Calculated properties

Task: estimate the r²SCAN result for a neutral As interstitial in In3P2As (Pmm2) (24-atom cell, from the pure elements).
Answer: energy of formation 3.12 eV

Task: estimate the GGA-PBE result for Cs2ClBr (R-3m).
Answer: lowest zone-center optical phonon frequency (negative if imaginary) 41.85 cm-1 and average high-frequency dielectric constant 2.440

Task: estimate the SCAN result for Bi substituting for Si in TiSi (Cmmm) (1 in 16) (remark: doubtful: it includes the strain energy of another functional's geometry).
Answer: substitution energy E<sub>sub</sub> 1.74 eV

Q: What does GGA-PBEsol give for monoclinic Na<sub>3</sub>In<sub>2</sub>CoO<sub>6</sub> (C2/m, #12)?
A: The G<sub>Hill</sub> is 62.05 GPa, the polycrystalline Young's modulus (Hill) is 156.7 GPa, the highest Γ-point phonon frequency of the simulation cell is 510.4 cm-1, the excess enthalpy over a mechanical mixture of R-3m NaCoO<sub>2</sub> and R-3m NaInO<sub>2</sub> is 54.81 meV atom⁻¹, the Hill-averaged Poisson ratio is 0.263 and the polycrystalline P-wave velocity is 5.928 km s⁻¹.

Task: estimate the HSE06@PBE result for a film, in (111) orientation, of Ag<sub>2</sub>O (~8 Å thick, outermost O replaced by S).
Answer: electron affinity (EA) 4.21 eV

Task: estimate the PBE+D3(BJ) result for a Sb-for-Te substitution (SbTe) in rhombohedral InGaSeTe (R3m, #160) (sublattice concentration 1/7).
Answer: substitution energy E<sub>sub</sub> 1.05 eV

Task: estimate the GGA-PBE result for the (11-20) surface of TaC (P63mc) (5.1 Å film).
Answer: surface formation energy 2.02 J/m^2
Measurements on TaC (phase not stated) find a mean surface energy of 1.29 J/m² (1373 K).

Q: What does GGA-PBEsol give for cubic NiAl<sub>2</sub>O<sub>4</sub> (Fd-3m, #227)?
A: The V/N is 9.4 Å³ per atom.

Task: estimate the LDA result for rhombohedral ScAlN<sub>2</sub> (R3m, #160).
Answer: computed minimum direct energy gap 3.128 eV

Task: estimate the GGA-PBE result for the tetragonal MgHgS<sub>2</sub>(110) surface (P4/mmm, #123) (slab thickness = 16.3 Å).
Answer: work function φ 4.82 eV

Task: estimate the SevenNet-0 (machine-learned potential) result for the orthorhombic SnSiO<sub>4</sub>(010) surface (P2<sub>1</sub>2<sub>1</sub>2, #18) (slab thickness = 4.9 Å).
Answer: surface formation energy 0.47 J/m^2

Task: estimate the r²SCAN+rVV10 result for a (010) film of AgAl3 (about 12 Å thick ({110} on the underlying cubic axes)).
Answer: computed band-gap energy 0.00 eV

Task: estimate the GGA-PBE result for monoclinic Ge<sub>3</sub>Si<sub>3</sub>N<sub>8</sub> (Cc, #9).
Answer: length of lattice vector a 8.085 Å, lattice constant b 13.94 Å and lattice constant c 5.818 Å

Task: estimate the optB88-vdW result for the trigonal Ti<sub>3</sub>CN<sub>2</sub>(10-10) surface (P-3m1, #164) (slab thickness = 10.5 Å) (remark: doubtful: it includes the strain energy of another functional's geometry).
Answer: surface formation energy 3.31 J/m^2

Q: What does GGA-PBEsol give for the tetragonal La<sub>2</sub>Ni<sub>2</sub>In(100) surface (P4/mbm, #127) (slab thickness = 3.8 Å)?
A: The work function φ is 2.50 eV.

Q: What does GGA-PBEsol give for the monoclinic RbBiO<sub>2</sub>(001) surface (C2/c, #15) (slab thickness = 12.6 Å) (remark: doubtful: it includes the strain energy of another functional's geometry)?
A: The surface formation energy is 0.38 J/m^2.

Q: What does r²SCAN give for trigonal TaSi<sub>2</sub>C<sub>2</sub>Sn (P3m1, #156)?
A: The density of states within about 0.2 eV of the Fermi energy is 0.508 states/eV per atom.

Task: estimate the GGA-PBEsol result for orthorhombic VTiO<sub>4</sub> (Cmmm, #65).
Answer: V/N 10.0 Å³ per atom

Task: estimate the SevenNet-0 (machine-learned potential) result for monoclinic TiNbGe<sub>2</sub>Si<sub>2</sub> (C2, #5).
Answer: G<sub>Hill</sub> 57.94 GPa and polycrystalline Young's modulus (Hill) 152.6 GPa

Task: estimate the TPSS result for monoclinic LiSbS<sub>2</sub> (C2/c, #15).
Answer: computed band-gap energy 0.00 eV

Q: What does SevenNet-0 (machine-learned potential) give for trigonal Cs<sub>3</sub>P<sub>2</sub>Br<sub>9</sub> (P-3m1, #164)?
A: The G<sub>Hill</sub> is 2.38 GPa, the polycrystalline Young's modulus (Hill) is 6.14 GPa, the c<sub>11</sub> is 7.81 GPa, the c<sub>12</sub> is 3.01 GPa, the c<sub>13</sub> is 2.34 GPa and the c<sub>33</sub> is 14.01 GPa.

Task: estimate the r²SCAN+SOC result for the (001) surface of Hf2TiCN2 (I4/mmm) (13.7 Å film).
Answer: density of states within about 0.2 eV of the Fermi energy 0.282 states/eV per atom

Task: estimate the HSE06@PBE result for the monoclinic Zn<sub>2</sub>As<sub>3</sub>I(001) surface (C2/c, #15) (slab thickness = 3.9 Å).
Answer: computed band-gap energy 1.81 eV

Q: What does GGA-PBEsol give for a two-dimensional crystal of InGaSe<sub>2</sub>?
A: The length of lattice vector a is 3.863 Å, the lattice constant b is 6.688 Å, the average nearest-neighbour interatomic distance is 2.553 Å, the thickness d from the bottommost to the topmost atom is 5.087 Å and the mean nearest-neighbour (NN) distance of selenium for a coordination number of 3 is 2.554 Å.